First-principles data

Within r²SCAN, a H–H defect pair (Hᵢ–Hᵢ) in zinc blende ZnTe (charge 0, nearly D2d symmetry, local vibrational mode: the highest of 4, mainly a stretch of H-H) is found to have a share of the mode's kinetic energy (on one of the defect's two H) of 0.50, a share of the mode's kinetic energy (on the other of the defect's two H) of 0.50 and an angle of the motion from a ⟨100⟩ direction (for the other of the defect's two H) of 4 degrees.
Within r²SCAN, a N–vacancy defect pair (N(O)–V(Al)) in rhombohedral LaAlO₃ (space group R3̄c, rhombohedral) (charge +1, C1 symmetry, local vibrational mode: the 2nd highest of 2, an asymmetric O-N-O stretch) is found to have a share of the mode's kinetic energy (on the defect's N) of 0.55, a share of the mode's kinetic energy (on an O 1.38 Å from the defect's N) of 0.26, a share of the mode's kinetic energy (on an O 1.34 Å from the defect's N) of 0.08 and an angle of the motion from the c axis (for the defect's N) of 67 degrees.
A Mg–Sc defect pair (Mg(Si)–Sc(Si)) in 4H-SiC (4H polytype, charge -1, Cs symmetry, local vibrational mode: the 2nd highest of 3, mostly of atoms other than the defect's Mg, in a phonon gap) was studied in r²SCAN (remark: the ground state's spin is unsure), where its share of the mode's kinetic energy (on a C 2.08 Å from the defect's Mg) equals 0.38, its share of the mode's kinetic energy (on a nearby C, the higher in share of 2 such) equals 0.18, its share of the mode's kinetic energy (on a C 2.10 Å from the defect's Mg) equals 0.06, its share of the mode's kinetic energy (on the defect's Mg) equals 0.03 and its share of the mode's kinetic energy (on a nearby C, the lower in share of 2 such) equals 0.03.
A Si–vacancy defect pair (Si(In)–V(P)) in zinc blende InP (charge +1, Cs symmetry, local vibrational mode: the 3rd highest of 5, in a phonon gap) was studied in r²SCAN, where its share of the mode's kinetic energy (on the defect's Si) equals 0.25, its share of the mode's kinetic energy (on a P 2.29 Å from the defect's Si, the higher in share of 2 such) equals 0.16, its share of the mode's kinetic energy (on a P 2.29 Å from the defect's Si, the lower in share of 2 such) equals 0.16, its share of the mode's kinetic energy (on a nearby In, the highest in share of 3 such) equals 0.07, its share of the mode's kinetic energy (on a nearby In, the 2nd highest in share of 3 such) equals 0.05 and its share of the mode's kinetic energy (on a nearby In, the 3rd highest in share of 3 such) equals 0.05.
Within r²SCAN, an Al–Mg defect pair (Al(Zn)–Mg(Zn)) in wurtzite ZnO (charge +1, Cs symmetry, local vibrational mode: the 5th highest of 9, in a phonon gap) is found to have a share of the mode's kinetic energy (on an O 1.96 Å from the defect's Mg) of 0.03 and an angle of the motion from the c axis (for the defect's Mg) of 47 degrees.
A vacancy–H defect pair (V(O)–Hᵢ) in argutite (GeO₂) (charge +1, C2v symmetry, local vibrational mode: the 2nd highest of 3) was studied in r²SCAN (remark: the H fills the vacancy), where its share of the mode's kinetic energy (on the defect's H) equals 0.79 and its angle of the motion from the c axis (for the defect's H) equals 6 degrees.
Interstitial H in cubic ZnS (charge +1, C3v symmetry, local vibrational mode: the highest of 4 found about its light atoms, mainly a stretch of S-H) was studied in r²SCAN, where its share of the mode's kinetic energy (on the defect's H) equals 0.97, its share of the mode's kinetic energy (on an S 1.34 Å from the defect's H) equals 0.03 and its angle of the motion from a ⟨111⟩ direction (for the defect's H) equals 0 degrees.
Al on Ti's site next to N on O's site in anatase TiO2 (space group I41/amd) (charge +4, C1 symmetry, local vibrational mode: the 3rd highest of 4) was studied in r²SCAN (remark: the structure may be metastable in r2SCAN; may lie within the host's longitudinal optical band), where its share of the mode's kinetic energy (on an O 1.27 Å from the defect's N) equals 0.39, its share of the mode's kinetic energy (on an O 1.26 Å from the defect's N) equals 0.37, its share of the mode's kinetic energy (on the defect's N) equals 0.11 and its share of the mode's kinetic energy (on a nearby O) equals 0.05.
An O–O defect pair (O(S)–O(S)) in 2H-MoS₂ (2H polytype, at the measured lattice, charge 0, D3h symmetry, local vibrational mode: the 2nd highest of 4, shared by the defect's O and O) was studied in r²SCAN, where its share of the mode's kinetic energy (on the other of the defect's two O) equals 0.33, its share of the mode's kinetic energy (on one of the defect's two O) equals 0.33, its share of the mode's kinetic energy (on a Mo 2.06 Å from the defect's O, the highest in share of 3 such) equals 0.07, its share of the mode's kinetic energy (on a Mo 2.06 Å from the defect's O, the 2nd highest in share of 3 such) equals 0.07, its share of the mode's kinetic energy (on a Mo 2.06 Å from the defect's O, the 3rd highest in share of 3 such) equals 0.07 and its angle of the motion from the c axis (for the other of the defect's two O) equals 0 degrees.
Within r²SCAN, a Ga–H defect pair (Ga(Al)–Hᵢ) in wurtzite AlN (space group P6₃mc, hexagonal) (charge -1, Cs symmetry, local vibrational mode: the highest of 3) is found to have a share of the mode's kinetic energy (on the defect's H) of 0.97 and an angle of the motion from the c axis (for the defect's H) of 89 degrees.
A Mg–N defect pair (Mg(Al)–N(O)) in α-Al₂O₃ (space group R3̄c, rhombohedral) (charge +3, C1 symmetry, local vibrational mode: the highest of 2) was studied in r²SCAN, where its share of the mode's kinetic energy (on the defect's N) equals 0.63, its share of the mode's kinetic energy (on an O 1.36 Å from the defect's N) equals 0.21, its share of the mode's kinetic energy (on an O 1.37 Å from the defect's N) equals 0.14 and its angle of the motion from the c axis (for the defect's N) equals 6 degrees.
Within r²SCAN, a Si–vacancy defect pair (Si(Ga)–V(Ga)) in zinc blende GaAs (space group F4̄3m, cubic) (charge 0, Cs symmetry, local vibrational mode: the 2nd highest of 3) (remark: the ground state's spin is unsure) is found to have a share of the mode's kinetic energy (on the defect's Si) of 0.81, a share of the mode's kinetic energy (on an As 2.41 Å from the defect's Si, the higher in share of 2 such) of 0.08, a share of the mode's kinetic energy (on an As 2.41 Å from the defect's Si, the lower in share of 2 such) of 0.08 and an angle of the motion from a ⟨110⟩ direction (for the defect's Si) of 0 degrees.